Calculated properties

| crystal | space group | system | functional | remark | result |
|---|---|---|---|---|---|
| Ni2AuSn4 | R-3m | r2SCAN structure | LAK + Boltzmann transport with a constant mean free path | the same calculation in r2SCAN missed its lab check; the mean Hall coefficient's sign depends on the scattering that is assumed; so anisotropic that a polycrystal's value can lie far from the mean | Hall carrier density at 295 K from the absolute value of the average Hall coefficient 22.5 ×10²² cm⁻³; Hall mobility per nm of mean free path at 295 K 0.196 cm² V⁻¹ s⁻¹ |
| CH2CCHCC adsorbed on the ScSi (010) face terminated by scandium and silicon (c axis shortest, b axis longest) | - | - | RPBE//rev-vdW-DF2 | the same calculation in rev-vdW-DF2 missed its lab check | formation energy with CH4(g) and H2(g) as reference states 8.06 eV |
| gas-phase ion-pair formation e⁻ + SnH(OMe) → Sn(OMe)⁺ + H⁻ + e⁻ | - | - | CCSD(T)//ωB97X-D3(BJ) | not checked against measurements | thermodynamic threshold energy at 0 K 8.38 eV |
| C2H2 adsorbed on TiN(111) terminated by a NH monolayer that continues the N sublattice | - | coverage 1.08 per nm², intact | vdW-DF2 | not checked against measurements; an idealized termination | E_slab+ads − E_slab − E_ads,free 0.31 eV |
| clean TiO2 anatase (101) | - | ordered monolayer of the phosphonic acid C2H7O3P (R-PO(OH)2 → RPO3H* + H*, R = ethyl, H* on a surface anion), 3.45 molecules per nm², 2 per cell | BEEF-vdW on rev-vdW-DF2 geometries | this kind of calculation missed its lab check; such changes were mostly too negative | WF shift vs. uncoated substrate (flat-band vacuum-level step) -1.43 eV |
| AlClI3_ads → AlClI2_ads + I_ads on aluminum-terminated Al3Ti(110) | - | - | RPBE//rev-vdW-DF2 | a bond is so stretched that an adsorbate may be little more than its pieces; further bonds break past the saddle | activation energy from the adsorbed reactant 0.00 eV |
| gaseous ICl3 | - | name: iodine trichloride | PBE0-D3(BJ)//ωB97X-D3(BJ) | not checked against measurements | vertical ionization energy 10.12 eV; adiabatic IE with rearrangement upon ionization 9.53 eV; vertical electron affinity (VEA) 2.52 eV; AEA 3.75 eV; anion VDE 4.49 eV |
| gaseous GaF3(SMe2) | - | name: (dimethyl sulfide)trifluorogallium | binary-encounter-Bethe (BEB) theory on Hartree-Fock orbitals with an ωB97M-V threshold | not checked against measurements | total electron-impact ionization cross section at 12 eV 0.0968 Å²; total electron-impact ionization cross section at 15 eV 0.486 Å²; total electron-impact ionization cross section at 20 eV 2.52 Å²; total electron-impact ionization cross section at 30 eV 6.75 Å²; total electron-impact ionization cross section at 50 eV 11.1 Å²; total electron-impact ionization cross section at 70 eV 12.7 Å² |
| In-Ga-Zn oxide (amorphous, 2:1:3 metal atomic ratio) | - | O atom (bonded to 3 In and 1 Zn; 3.08 Å from the defect) at an O vacancy (charge +2; the missing O was bonded to 2 In and 2 Zn; nearest metals Zn at 2.5 Å, Zn at 2.5 Å, In at 2.5 Å, In at 3.0 Å and Zn at 3.1 Å) | DFT-r2SCAN | such values missed their lab check; a learned potential made the glass | ¹⁷O quadrupole coupling constant (C_Q) 3.86 MHz; asymmetry parameter of the nuclear quadrupole interaction 0.35 |
| gas-phase ligand-exchange reaction WO2Cl2 + BH3 → WH(O)2Cl + BH2Cl | - | - | PW6B95-D3(BJ)//ωB97X-D3(BJ) | not checked against measurements | ΔrH(298 K) 28.4 kJ mol⁻¹ |
| IrCl(CO)3* + AlH2* → Ir(CO)3* + AlH2Cl* step on the (110) surface of IrAl with mixed Al/Ir termination | - | - | harmonic transition-state theory on RPBE//rev-vdW-DF2 | a bond is so stretched that an adsorbate may be little more than its pieces; the barrier may be far too high, as the path may not begin at the reactant's lowest pose; only an estimate, as no saddle converged | log₁₀(k1/s⁻¹), forward step, per site with θ = 1 for each adsorbed reactant, T = 200 °C 4.6; log₁₀(k1/s⁻¹), forward step, per site with θ = 1 for each adsorbed reactant, T = 300 °C 6.0; log₁₀(k1/s⁻¹), forward step, per site with θ = 1 for each adsorbed reactant, T = 400 °C 7.1; lg(k_rev/s⁻¹) at 300 °C, site-normalised, unit coverages -10.8 |
| InGaZnO4 (amorphous, low density, 5.24 g/cm³) | - | H atom (neighbours Zn at 1.61 Å (which has 3 O); nearest O at 2.89 and 2.90 Å) at an O vacancy holding two H (charge 0; as two H on metals; the missing O was bonded to 2 Ga and 2 Zn; nearest metals Ga at 1.8 Å, Zn at 2.1 Å, Ga at 2.7 Å, Zn at 2.7 Å and Zn at 3.6 Å) | DFT-r2SCAN | such values missed their lab check, which had only other elements; a learned potential made the glass; includes a lasting rearrangement of the glass | NQCC C_Q for ²H 0.060 MHz; asymmetry parameter of the nuclear quadrupole interaction 0.05 |
| H at an interstitial site in amorphous In-Ga-Zn oxide (In:Ga:Zn = 1:4:1 at. ratio) | - | 174-atom sample no. 5, Fermi level at the conduction band minimum, against ½H2 | DFT-r2SCAN | a learned potential made the glass; not checked against measurements | lowest defect formation energy over all sites, charge state +1 -1.09 eV; most-stable-site formation energy (charge -1, only hydridic H counted at -1) 0.59 eV |
| adsorbate-free Mo(110) | - | C atom (in C10H14CuO4; bonded to H and 2 C, and to Mo of the surface) of the adsorbed product of the step Cu(acac)2 → Cu(acac)* + acac*, coverage 0.89 per nm² | PBEsol ΔSCF on r2SCAN+rVV10 geometries | not checked against measurements; the product may have lower forms | C 1s CLS relative to C coordinated to 4 H in an isolated CH4 molecule, with the pre-adsorption surface work function added -1.82 eV |
| O interstitial near the amorphous HfO2/amorphous In3GaZn2O8 interface | - | 1.8 Å into the amorphous In3GaZn2O8 from interface 1, bonded to 1 Hf + 1 O at charge +2, bonded to 1 Hf + 2 Zn at charge -2 | TASK | one site in one model; one charge is only metastable; the glass itself may hold the carrier; its depth differs with its charge; the same calculation in HSE06 missed its lab check | +2/+1 CTL referenced to the VBM of amorphous In3GaZn2O8 -0.06 eV; +2/0 CTL referenced to the VBM of amorphous In3GaZn2O8 -0.20 eV; +1/0 CTL referenced to the VBM of amorphous In3GaZn2O8 -0.33 eV |
| reaction Ru(EtCp)2* → Ru(EtCp)* + (EtCp)* on Ru(10-11) | - | - | optB88-vdW//rev-vdW-DF2 | this method puts whole depositions too far uphill | reaction energy at infinite separation of the adsorbed species -2.94 eV |
| reaction of [Zr(OH)4(H2O)2] with C2H4O3 in water to give [Zr(C2H2O3)(OH)2(H2O)3] and H2O | - | ligand, in any protonation state: glycolate | PBE0-D3(BJ)/SMD//B3LYP-D4 with no outer waters | not checked against measurements, and ωB97M-V/SMD's mean absolute error on binding constants is 8.1 log units | log Keq at 25 °C 5.3 |
| Rh2Si | Pnma | native Si interstitial, Si-Rh dumbbell on Rh's site, lowest such form found | DFT-r2SCAN | - | point-defect relaxation volume from a 96-site supercell calculation 19.2 Å^3; QTAIM charge of the Si interstitial atom 1.47 e |
| otherwise H-covered Ge(110) | - | band of the Si-H stretch of SiH3 bonded to Ge (one mode per cell) at the reacting site before the step SiH3* → SiH* + H2(g) (at two bonded surface atoms (Ge-SiH3 and Ge-H)), 1.4 nm² cell | rev-vdW-DF2 | - | harmonic frequency 2173 cm⁻¹ |
| an isolated pair of neutral Cd and Hg atoms | - | lowest electronic state found, classical scattering by the repulsive part of the potential, Hg striking Cd at rest, by laboratory energy | scalar-relativistic r2SCAN | not checked against measurements | −(1/N)(dE/dx)_n at E = 278 eV 751 eV Å²; −(1/N)(dE/dx)_n at E = 835 eV 1460 eV Å²; −(1/N)(dE/dx)_n at E = 2784 eV 2790 eV Å²; −(1/N)(dE/dx)_n at E = 8353 eV 4710 eV Å² |
| RuAl | Pm-3m | Ni substituting for Ru at the (110) antiphase boundary, with a shift of 1/2[1-11], after sliding sideways from the ideal structure | DFT-r2SCAN | not checked against measurements | ΔE_seg (site adjacent to the fault plane, nearest position, negative = segregation favored) 0.498 eV; minimum segregation energy among sites near the fault, negative if attractive -0.031 eV |
| 4-atom copper cluster supported on monolayer SnS2 in the 1T phase | - | lowest form found, unreacted with the surface | r2SCAN+rVV10 | this method missed its lab check; rests on an intact structure that is metastable against reacting with the surface; the flat form isn't level | cluster binding energy per atom vs. separated adatoms on the surface (positive = bound) -0.34 eV; formation energy per atom with respect to bulk metal 1.31 eV; cluster binding energy per atom with respect to atoms in vacuum (> 0 if bound) 2.83 eV; E_frag (2 + 2 atoms, fragments adsorbed) -0.63 eV |
| polar orthorhombic (Pca21) HfO2 with Gd on 12.5% of the cation sites and Ta on 12.5% of the cation sites | - | stress-free, one quasi-random Hf24Gd4Ta4O64 cell | DFT-HSE06 | not checked against measurements | B_VRH 188 GPa; Hill average of the shear modulus, μH 103 GPa |
| gas-phase dissociative electron attachment e⁻ + nPrCHO → CH3CH2CHCHO⁻ + H | - | parent molecule: butanal | PBE0-D3(BJ)//ωB97X-D3(BJ) | not checked against measurements | thermodynamic threshold energy at 0 K 2.08 eV |
| 3C-SiC | - | Br on the C site | DD-RSH-CAM | a further charge may be stable | most positive stable charge state 3 e; lowest stable charge state 0.00 e |
| amorphous phosphosilicate with a 1:8 phosphorus-to-silicon atom ratio (represented by Si32P4O74) | - | one CH4 molecule, at one cell's lowest site, centred 3.07 Å from the nearest atom of the undisturbed glass, closest contact H to O 2.73 Å, at rest | r2SCAN+rVV10 | the glass is a bond-switching model | rigid-host harmonic frequency ω of guest mode 7 (in descending order of frequency) 1320 cm⁻¹; rigid-host harmonic frequency ω of guest mode 8 (in descending order of frequency) 1310 cm⁻¹; rigid-host harmonic frequency ω of guest mode 9 (in descending order of frequency) 1300 cm⁻¹; rigid-host harmonic frequency ω of guest mode 10 (in descending order of frequency) 300 cm⁻¹; rigid-host harmonic frequency ω of guest mode 11 (in descending order of frequency) 190 cm⁻¹; rigid-host harmonic frequency ω of guest mode 12 (in descending order of frequency) 160 cm⁻¹ |
| Si dangling bond with three Si back-bonds in the near-interface region of Si(001) covered by SiO2, model 3 | - | 0.8 Å into the Si from interface 2, total charge 0, reaction: Si• + H2 → Si-H + H | HISS + transition-state theory with a kT/h prefactor | one path at one site in one model; the same calculation in HSE06 missed its lab check | log10 of the zero-point-energy-corrected forward reaction frequency in Hz (s⁻¹) at 125 °C 0.9; log10 of the zero-point-energy-corrected forward reaction frequency in Hz (s⁻¹) at 400 °C 6.1 |
| a-In-Ga-O (cation ratio In:Ga = 1:5) | - | O atom (bonded to 2 In and 1 Ga; 3.55 Å from the defect) at interstitial H (charge +1; as a hydroxyl; nearest metals In at 2.4 Å, Ga at 2.5 Å, In at 2.6 Å, Ga at 3.0 Å and Ga at 3.4 Å) | LAK on r2SCAN geometries | such values missed their lab check; a learned potential made the glass | ¹⁷O quadrupole coupling constant (C_Q) 5.07 MHz |
| mixed H/F-terminated Si(111), made from the one-H-per-top-Si-atom surface by replacing 5.2 H per nm² with F | - | 1.15 nm² cell | r2SCAN+rVV10 | - | average Bader charge, before surface modification, on surface Si atoms that receive 1 added F 0.67 e; mean Bader charge of surface Si bonded to 1 added F, after modification 0.84 e; pre-modification average Si–Si back-bond distance (bonds that remain unbroken) at surface Si sites that bind 1 added F 2.346 Å; mean interatomic distance along intact Si–Si back bonds in the modified surface, for surface Si binding 1 added F 2.346 Å |
| monolayer MoS2, with one top S in 16 missing | - | etch step HF(g) → F (on 1 Mo) + H (on 2 Mo) (HF splitting its H-F bond, starting over Mo and S), 1.40 nm² cell | HSE06-D3(BJ)//r2SCAN+rVV10 | not checked against measurements | E_act (adsorbed reactants → TS) 0.65 eV; transition-state energy minus the sum of the isolated reactant energies 0.43 eV; reverse barrier 0.41 eV |
| gaseous B(CF3)Cl2 | - | name: dichloro(trifluoromethyl)borane | r2SCAN-D4//ωB97X-D3(BJ) | - | IE_ad 10.82 eV |
| a-In-Ga-O (cation ratio In:Ga = 3:1) | - | random O atom, defect-free | r2SCAN with half a core hole | such values missed their lab check; a learned potential made the glass | onset energy E_onset of the O K absorption edge at 0.25 Mb (average of 32 site values, 1 eV broadening, calibrated against the measured ZnO peak) 531.80 eV; minimum O K-edge absorption onset over 32 sites (cross-section threshold 0.25 Mb, 1 eV broadening, calibrated to the measured ZnO peak) 530.93 eV; oxygen K-edge X-ray absorption threshold, highest of 32 sites, taken where the cross section reaches 0.25 Mb with 1 eV broadening and calibration against the measured peak of ZnO 532.60 eV; standard deviation (1σ) of the O K-edge absorption onset over 32 sites 0.44 eV; onset energy of oxygen K-shell absorption (0.25 Mb crossing, 1 eV spectral broadening, calibrated with the measured ZnO peak, average of the 8 atoms with bonds to 2 In and 1 Ga) 531.68 eV; onset energy E_onset of the O K absorption edge at 0.25 Mb (average of the 6 sites with a first coordination shell of 3 In, 1 eV broadening, calibrated against the measured ZnO peak) 531.31 eV |